HSE06@PBE gives a sheet of In$_2$SeS [No. 11] (2L) a theoretical E$_{gap}$ of 2.39 eV.
r2SCAN+rVV10 predicts that Cd$_5$ZnSe$_3$Te$_3$ [No. 8] has a theoretical E$_{gap}$ of 0.79 eV.
revPBE gives the (100) face of TaNiAl$_2$ [No. 119] (3.8-Å-thick slab) a theoretical E$_{gap}$ of 0.00 eV.
PBEsol+D3(BJ) predicts that a (001) film of CaAg (around 14 angstroms thick, outermost silver swapped out for gallium) has a theoretical E$_{gap}$ of 0.00 eV.